According to HSE, FrRb2TaTe4 (I-42m) has a conduction-band effective mass of 0.78 mₑ. According to r2SCAN+D3(BJ), C9H8ClNO3 (P-1) (at 1.5 GPa) (remark: doubtful: the cell isn't fully relaxed) has a conduction-band effective mass of 2.62 mₑ. At the GGA-PBEsol level, CN$_{4}$SiSr$_{2}$ (No. 12) (biaxially strained by -2.4% in the (001) plane, cell otherwise fixed) shows a conduction-band effective mass of 0.55 mₑ. At the OFR2 level, K$_{2}$PdSe$_{2}$ (No. 36) shows a conduction-band effective mass of 0.66 mₑ. At the MGGAC level, Ca2PbO4 (I4/mmm) shows a conduction-band effective mass of 0.42 mₑ. At the GGA-PBEsol level, GdHO (No. 166) (remark: doubtful) shows a conduction-band effective mass of 4.01 mₑ. According to r²SCAN, H$_{4}$PdSr$_{2}$ (No. 139) has a conduction-band effective mass of 0.43 mₑ. At the HSE level, CdLi$_{2}$Se$_{2}$SiTe$_{2}$ (No. 42) (remark: doubtful) shows a conduction-band effective mass of 0.26 mₑ. At the GLLB-SC level, Pb4H6Cl10Si4 (P-1) (-2.4% uniaxial strain along [100]) shows a conduction-band effective mass of 1.10 mₑ. According to HSE, Ag$_{3}$F$_{7}$Ge (No. 160) has a conduction-band effective mass of 0.48 mₑ. According to r2SCAN+D4, Al$_{2}$C$_{6}$Cl$_{10}$N$_{2}$S$_{4}$ (No. 2) (under 1 GPa pressure) (remark: doubtful) has a conduction-band effective mass of 1.87 mₑ. At the HSE level, AuRbS$_{2}$ (No. 63) shows a conduction-band effective mass of 0.57 mₑ. At the HSE level, Mg$_{3}$Se$_{2}$Te (No. 71) (remark: doubtful) shows a conduction-band effective mass of 0.26 mₑ. At the LDA level, C$_{10}$H$_{6}$Cl$_{6}$N$_{2}$O$_{2}$ (No. 2) shows a conduction-band effective mass of 1.35 mₑ. At the r2SCAN+D3(BJ) level, zinc oxide (No. 156) (+1.2% (0001) biaxial strain) shows a conduction-band effective mass of 0.18 mₑ. Experimentally, unstrained ZnO (phase not stated) has an electron mass of 0.275 m_e (6 K, cyclotron resonance). According to GGA-PBEsol, CaCu2S2 (P-3m1) has a conduction-band effective mass of 0.18 mₑ. According to r2SCAN+D3(BJ), C3H3N7S3 (P-1) (at 3 GPa) (remark: doubtful) has a conduction-band effective mass of 0.88 mₑ. According to LDA+U, CdSSeSr (No. 160) has a conduction-band effective mass of 0.15 mₑ. At the GGA-PBEsol level, monoclinic Y2O3 (C2/m) (+1.5% biaxial strain in the (010) plane) shows a conduction-band effective mass of 1.03 mₑ. At the BEEF-vdW level, PbCd2SSe2 (Imm2) shows a conduction-band effective mass of 0.32 mₑ. According to r2SCAN+D3(BJ), C$_{14}$H$_{14}$N$_{4}$O$_{4}$ (No. 2) (+1.5% (001) biaxial strain) (remark: doubtful) has a conduction-band effective mass of 3.31 mₑ. According to GGA-PBEsol, BaMgOSb$_{2}$Sr$_{2}$ (No. 107) has a conduction-band effective mass of 0.12 mₑ. According to GGA-PBEsol, zinc-blende SiSn has a conduction-band effective mass of 0.13 mₑ. According to LDA, As$_{4}$BeMgSi$_{2}$ (No. 82) (-3% (001) biaxial strain) has a conduction-band effective mass of 0.32 mₑ.